Computed values

[r²SCAN ΔSCF on HSE06 geometries] all-amorphous Al2O3-on-In3GaZn2O8 stack, Al atom (bonded to 6 O at 1.82 to 2.16 Å; 4.1 Å into the amorphous Al2O3 from the interface) in a stack (remark: atoms' shifts narrowly missed their lab check; one small model of the interface; the frozen core made Al's shifts 12% off in test molecules): Al 2p CLS vs. mean BE inside a-Al2O3 = 0.02 eV
[HSE06 ΔSCF on r²SCAN geometries] Si, aluminum at a substitutional site complexed with tellurium at a substitutional site, charge +1, atom: Al with 3 Si at 2.39 to 2.40 Å and 1 Te at 2.69 Å, part of the defect (remark: such values missed their lab check, which had only other elements; one k-point can split like atoms by about 0.3 eV): Al 2p core-level shift with respect to Al_Si in the -1 charge state = 1.35 eV
[PBEsol ΔSCF on r²SCAN geometries] α-Al2O3 (R-3c), Ga on Al's site next to a vacancy of O, charge 0, atom: Al with 5 O at 1.85 to 1.96 Å, 1.9 Å from the defect (remark: such values missed their lab check, which had only other elements): ΔBE(Al 2p) vs. defect-free bulk = -0.10 eV
[HSE06 ΔSCF on r²SCAN geometries] beta-Ga2O3 (C2/m, no. 12), aluminum incorporated on the gallium sublattice complexed with fluorine incorporated on the oxygen sublattice, charge +1, on the Ga site with 6 O at 1.94 to 2.07 Å and the O site with 3 Ga at 1.84 to 1.94 Å, atom: Al with 5 O at 1.85 to 1.98 Å and 1 F at 2.02 Å, part of the defect (remark: such values missed their lab check, which had only other elements): Al 2p core-level shift with respect to Al_Ga in the 0 charge state = 0.80 eV
[r²SCAN ΔSCF] HfZrO4 (Pc), Al on Zr's site, polar orthorhombic phase, Hf and Zr in alternate (001) planes, charge -1, atom: Al with 6 O at 1.90 to 2.11 Å, part of the defect (remark: such values missed their lab check, which had only other elements): Al 2p core-level shift with respect to Al_Hf in the -1 charge state = 0.01 eV, initial-state Al 2p binding-energy shift with respect to the Al_Hf defect with charge -1 = 0.00 eV, final-state contribution to the Al 2p core-level shift relative to Al on the Hf site in charge state -1 = 0.01 eV
[PBEsol ΔSCF on HSE06 geometries] Al2O3/Al0.25Ga0.75N(0001) stack, Al atom (bonded to 4 O at 1.74 to 1.79 Å; 2.2 Å from the defect's centre; 4.8 Å into the amorphous Al2O3 from the interface at the Ga face (0001) of Al0.25Ga0.75N) at an O vacancy (charge +2; 3.9 Å into the amorphous Al2O3 from the interface at the N face (000-1) of Al0.25Ga0.75N) in a stack (remark: atoms' shifts narrowly missed their lab check; one small model of the interface; the glass has partly ordered; includes a wider rearrangement of the stack; atoms move off their sites; the frozen core made Al's shifts 12% off in test molecules): ΔEB(Al 2p) relative to the same atom in the defect-free system = 0.84 eV, initial-state contribution to the Al 2p core-level shift relative to the same atom without the defect = 0.78 eV, final-state component of the Al 2p CLS vs. the same atom in the defect-free cell = 0.06 eV
[r²SCAN ΔSCF on HSE06 geometries] Al2O3-covered 4H-SiC(0001), Al atom (bonded to 5 O at 1.81 to 1.94 Å; 5.9 Å into the amorphous Al2O3 from the interface at the C face (000-1) of 4H-SiC) in a stack (remark: atoms' shifts narrowly missed their lab check; one small model of the interface; the frozen core made Al's shifts 12% off in test molecules): Al 2p CLS vs. mean BE inside a-Al2O3 = 0.00 eV
[PBEsol ΔSCF on r²SCAN geometries] amorphous Al2O3 layer between (001)-oriented TiN electrodes, Al atom (bonded to 5 O at 1.76 to 2.13 Å; 4.0 Å into the amorphous Al2O3 from the electrode's outer plane) in a stack (remark: atoms' shifts narrowly missed their lab check; one small model of the interface; the stack has a lower, rebuilt form; the shift's zero is unsure by a few tenths of an eV; the frozen core made Al's shifts 12% off in test molecules): aluminum 2p binding energy minus its average over the amorphous Al2O3 region 3 to 5.5 Å away from the metal = -0.07 eV, initial-state Al 2p binding-energy shift, referenced to the average in the a-Al2O3 at 3–5.5 Å from the metal = -0.12 eV, final-state contribution to the Al 2p core-level shift relative to the mean line in amorphous Al2O3 3 to 5.5 Å from the metal = 0.05 eV
[PBEsol ΔSCF on HSE06 geometries] Al2O3/As-terminated In0.5Ga0.5As(001), Al atom (bonded to 5 O at 1.74 to 2.19 Å; 3.9 Å into the amorphous Al2O3 from the interface) in a stack (remark: atoms' shifts narrowly missed their lab check; one small model of the interface; the alloy is an ordered stand-in; the frozen core made Al's shifts 12% off in test molecules): Al 2p CLS vs. mean BE inside a-Al2O3 = 0.35 eV, initial-state contribution to the Al 2p core-level shift relative to the mean line inside the amorphous Al2O3 = 0.48 eV, total minus initial-state Al 2p core-level shift (both relative to the mean line inside the amorphous Al2O3) = -0.13 eV
[HSE06 ΔSCF] all-amorphous ZrO2-on-Al2O3 stack, Al atom (bonded to 4 O at 1.81 to 1.97 Å; 1.6 Å from the defect's centre; 2.0 Å into the amorphous Al2O3 from the interface) at an O vacancy (charge 0; 0.3 Å into the amorphous Al2O3 from the interface) in a stack (remark: atoms' shifts narrowly missed their lab check; one small model of the interface; the frozen core made Al's shifts 12% off in test molecules): Al 2p binding energy shift relative to the average inside the defect-free amorphous Al2O3 = -0.55 eV
[r²SCAN ΔSCF] InGaZnO4 (P2/m, no. 10), aluminum incorporated on the gallium sublattice complexed with an indium monovacancy, Ga and Zn ordered in rows, charge -3, on the In site with 6 O at 2.15 to 2.21 Å, atom: Al with 5 O at 1.78 to 2.13 Å, part of the defect (remark: such values missed their lab check, which had only other elements): Al 2p core-level shift with respect to Al_Ga in the 0 charge state = -0.96 eV, initial-state Al 2p binding-energy shift with respect to the Al_Ga defect with charge 0 = -0.96 eV, final-state contribution to the Al 2p core-level shift relative to Al on the Ga site in charge state 0 = 0.00 eV
[HSE06 ΔSCF on r²SCAN geometries] AlAs, arsenic monovacancy, charge +1, atom: Al with 3 As at 2.46 Å, 2.4 Å from the defect (remark: such values missed their lab check, which had only other elements): ΔBE(Al 2p) vs. defect-free bulk = 0.50 eV
[HSE06 ΔSCF on r²SCAN geometries] wurtzite AlN (P63mc), C on N's site next to O on N's site, charge 0, atom: Al with 1 C at 1.88 Å, 2 N at 1.88 Å and 1 O at 2.03 Å, 1.9 Å from the defect (remark: such values missed their lab check, which had only other elements): ΔBE(Al 2p) vs. defect-free bulk = -0.07 eV
[r²SCAN ΔSCF] beta-Si3N4, aluminum incorporated on the silicon sublattice complexed with a nitrogen monovacancy, charge +2, on the N site with 3 Si at 1.73 Å, atom: Al with 3 N at 1.76 Å, part of the defect (remark: such values missed their lab check, which had only other elements): Al 2p core-level shift with respect to Al_Si in the -1 charge state = 2.35 eV, initial-state Al 2p binding-energy shift with respect to the Al_Si defect with charge -1 = 2.33 eV, final-state contribution to the Al 2p core-level shift relative to Al on the Si site in charge state -1 = 0.02 eV
[PBEsol ΔSCF on HSE06 geometries] amorphous Al2O3 on amorphous InGaZnO4, Al atom (bonded to 4 O at 1.75 to 1.84 Å; 2.3 Å from the defect's centre; 0.7 Å into the amorphous Al2O3 from the interface) at an O vacancy (charge 0; 0.4 Å into the amorphous Al2O3 from the interface) in a stack (remark: atoms' shifts narrowly missed their lab check; one small model of the interface; includes a wider rearrangement of the stack; the frozen core made Al's shifts 12% off in test molecules): ΔEB(Al 2p) relative to the same atom in the defect-free system = -0.19 eV, initial-state contribution to the Al 2p core-level shift relative to the same atom without the defect = -0.14 eV, final-state component of the Al 2p CLS vs. the same atom in the defect-free cell = -0.05 eV
[PBEsol ΔSCF on HSE06 geometries] amorphous Al2O3 on amorphous InGaZn4O7, Al atom (bonded to 4 O at 1.70 to 1.89 Å; 0.7 Å into the amorphous InGaZn4O7 from the interface) in a stack (remark: atoms' shifts narrowly missed their lab check; one small model of the interface; the frozen core made Al's shifts 12% off in test molecules; includes this model's interface dipole): Al 2p CLS vs. mean BE inside a-Al2O3 = -0.18 eV, initial-state contribution to the Al 2p core-level shift relative to the mean line inside the amorphous Al2O3 = 0.06 eV, total minus initial-state Al 2p core-level shift (both relative to the mean line inside the amorphous Al2O3) = -0.24 eV